Computed values

formula, space group, system, theory, remark, result
Ga3SiCN3, Pm, -, DSH, -, calculated widest band gap in the vicinity of the Fermi level 4.293 eV; calculated E_gap (HOMO-LUMO) 4.293 eV
PrZnSbO, P4/nmm, -, DFT-PBEsol, -, maximum spin magnetic moment on a single atom 1.876 Bohr magnetons
ZrCoBC (100), P4/nmm, 6.7 Å film, DFT-HSE06, doubtful: it includes the strain energy of another functional's geometry, surface energy 3.05 J/m²
δ-AuSn, P63/mmc, "Be substituting for Au, 1 in 16", DFT-r2SCAN, -, electronic DOS in a window of about ±0.4 eV centered on the Fermi energy 0.330 states/eV per atom
Nb3Si2, P4/mbm, "substitutional Ca impurity at the Nb site (6-fold site), 1 in 18", PET-OMat-S (machine-learned potential), -, ΔE_sub 1.73 eV
AcZnPO (100), P4/nmm, 6.1 Å film, HISS, -, EA 2.67 eV
W2MoSiC4, P3m1, -, DFT-r2SCAN, -, electronic DOS in a window of about ±0.4 eV centered on the Fermi energy 0.485 states/eV per atom
SrPd4Bi2, I4/mcm, -, DFT-HSE06, -, bulk modulus B0 89 GPa
Hf2TaS5Te, P3m1, "neutral vacancy on the S sublattice (site 4 of 5), 36-atom cell", rVV10, -, electronic DOS in a window of about ±0.4 eV centered on the Fermi energy 0.485 states/eV per atom
A15 Nb3Sn, Pm-3n, "Si substituting for Sn, 1 in 8", DFT-PBEsol, -, ΔE_sub -0.81 eV
CaLa4Ag5, P4/mmm, -, DFT-r2SCAN, -, a-axis length 3.788 angstrom; cell parameter along the c axis 19.02 angstrom; mass per unit volume 6.906 g/cm³; mean distance to the closest neighbouring atom 3.280 angstrom; smallest interatomic separation 3.246 angstrom
Ti8Al4C3N, P2/m, "neutral vacancy on the Al sublattice (site 2 of 2), 32-atom cell", DFT-HSE06, -, electronic DOS in a window of about ±0.4 eV centered on the Fermi energy 0.376 states/eV per atom
Pt3S2Se2Te2, C2/m, -, HSE06+D3(BJ), -, electronic DOS in a window of about ±0.4 eV centered on the Fermi energy 0.159 states/eV per atom
Ag2TeS (100), Cmc2_1, 6.7 Å film, r2SCAN+rVV10, doubtful: it includes the strain energy of another functional's geometry, surface energy 0.32 J/m²
TaW3, P4/mmm, "substitutional Sc impurity at the Ta site, 1 in 8", DFT-PBEsol, -, electronic DOS in a window of about ±0.4 eV centered on the Fermi energy 0.474 states/eV per atom
VZn7, Fm-3m, "substitutional Mo impurity at the vanadium site, 1 in 4", DFT-PBEsol, -, ΔE_sub -0.14 eV
HgZn2STe2, P3m1, -, DFT-r2SCAN, -, a-axis length 4.257 angstrom; cell parameter along the c axis 10.57 angstrom
BaNiO3, P6_3mc, "substitutional Au impurity at the Ni site, 1 in 6", PBEsol+SOC, -, net spin magnetization integrated over the cell 0.999 Bohr magnetons; maximum spin magnetic moment on a single atom 0.316 Bohr magnetons; largest absolute orbital contribution to an atom's magnetic moment 0.016 Bohr magnetons
Zr3Ir2PdAl3, P-62m, -, optB88-vdW, -, electronic DOS in a window of about ±0.2 eV centered on the Fermi energy 0.423 states/eV per atom
TiIr2, Pnma, -, v2-sregTM, -, electronic DOS in a window of about ±0.4 eV centered on the Fermi energy 0.621 states/eV per atom
LaPt4CuGa2, R-3m, "(11-20) surface, 4.2 Å film", DFT-PBEsol, doubtful, electronic DOS in a window of about ±0.2 eV centered on the Fermi energy 0.488 states/eV per atom
Sc2RuCo (110), P4/mmm, 4.4 Å film, PBEsol+SOC, doubtful: it includes the strain energy of another functional's geometry, surface energy 1.88 J/m²
BaPd3Ga2, P6/mmm, "substitutional Au impurity at the Pd site, 1 in 18", DFT-r2SCAN, -, electronic DOS in a window of about ±0.4 eV centered on the Fermi energy 0.351 states/eV per atom
CaMg2Ir, Cmcm, -, DFT-PBEsol, -, Debye temperature from elastic wave velocities 283.7 K
3R-CuInO2, -, "substitutional Ga impurity at the In site, 1 in 7", DFT-HSE06, doubtful: it includes the strain energy of another functional's geometry, ΔE_sub -0.52 eV
InGaNAs (11-20), R3m, 3.7 Å film, DFT-PBEsol, -, surface energy 0.30 J/m²
YH6Cu3O6Cl3, P-3m1, -, optPBE-vdW, not the ground state, maximum spin magnetic moment on a single atom 0.631 Bohr magnetons
BaBi2O6, Fddd, "(010) surface, 4.0 Å film", DFT-PBEsol, -, ionization potential 6.71 eV
YbBr2 (010), Pnnm, 16.9 Å film, DFT-HSE06, doubtful: two programs disagree under PBEsol; 4f levels left out, ionization potential 8.25 eV
Ti4FeZn, P4/mmm, -, DFT-HSE06, doubtful: it includes the strain energy of another functional's geometry, heat of formation -0.06 eV/atom
V4C2PS (11-20), P-6m2, 6.1 Å film, DFT-r2SCAN, -, electronic DOS in a window of about ±0.2 eV centered on the Fermi energy 0.833 states/eV per atom
SrHN (001), Cmcm, 16.3 Å film, mBEEF, -, calculated direct band gap 1.776 eV